Task: estimate the r2SCAN+rVV10 result for a free-standing (001) film of 6 cation layers cut from tetragonal (P42/nmc) ZrO2 (indexed on a 3.6 × 3.6 × 5.2 Å cell, with 1 HCl taken up on each face per 26 Å² cell) (remark: not checked against measurements; the film left that phase as it relaxed, and what it became depends on the search).
Answer: surface excess energy per unit area relative to the parent crystal and gaseous HCl at 0 K, averaged over both sides 0.524 J/m^2, energy with respect to the bulk monoclinic (P21/c) phase and isolated HCl at 0 K 201.9 meV per cation and [E(slab + n HCl) − E(bare slab) − n E(HCl)]/n -1.814 eV

Task: estimate the r2SCAN on r2SCAN+rVV10 geometries result for a free-standing HfO2 slab (parent phase: polar orthorhombic Pca21, orientation: (011), cation layers: 8) (polar axis: c, adsorbed H2O: 5 per face, cell area: 37 Å²) (remark: not checked against measurements; includes the effect of the field from its faces' net charge).
Answer: surface excess energy per unit area relative to the parent crystal and gaseous H2O at 0 K, averaged over both sides -0.593 J/m^2 and energy with respect to the bulk monoclinic (P21/c) phase and isolated H2O at 0 K -110.1 meV per cation

Task: estimate the r2SCAN on r2SCAN+rVV10 geometries result for a free-standing Hf0.5Zr0.5O2 slab (parent phase: polar orthorhombic Pca21, orientation: (101), cation layers: 8) (polarization along c, Hf and Zr on alternating planes, (1×2) surface cell of 74 Å² with 1 extra F⁻ on the positive side and 1 F on O sites on the negative side) (remark: not checked against measurements; includes the effect of the field from its faces' net charge).
Answer: surface excess energy per unit area, averaged over the top and bottom surfaces and referenced to the crystal and free HF and H2O at 0 K 1.437 J/m^2, E_rel w.r.t. bulk monoclinic P21/c, HF(g) and H2O(g) at 0 K 467.3 meV per cation and surface charge-pair formation energy E_f with respect to the clean film (per pair, HF in, H2O out, favorable if negative) -4.720 eV

Q: What does LDA on r2SCAN+rVV10 geometries give for a free-standing (0001) film of 4 cation layers cut from wurtzite (P63mc) AlN (bare, faces named by its polarization as cut) (remark: not checked against measurements; the film left that phase as it relaxed, and what it became depends on the search)?
A: The surface excess energy per unit area relative to the parent crystal, averaged over both sides is 2.228 J/m^2, the relative energy (bulk P63mc wurtzite taken as zero) is 579.3 meV per cation and the E_vac(P+ face) − E_vac(P− face) is -0.02 eV.

Q: What does r2SCAN on r2SCAN+rVV10 geometries give for a free-standing (0001) film of 4 cation layers cut from hexagonal (P-3m1) La2O3 (2×2 slab supercell, top and bottom each binding 5 H2O per 53 Å² cell, (hkl) in the 3.9 × 3.9 × 6.1 Å setting) (remark: not checked against measurements; the film left that phase as it relaxed, and what it became depends on the search; the phase may yet survive in DFT)?
A: The surface excess energy per unit area relative to the parent crystal and gaseous H2O at 0 K, averaged over both sides is -1.051 J/m^2 and the energy relative to the bulk hexagonal (P-3m1) phase and free H2O at 0 K is -438.1 meV per cation.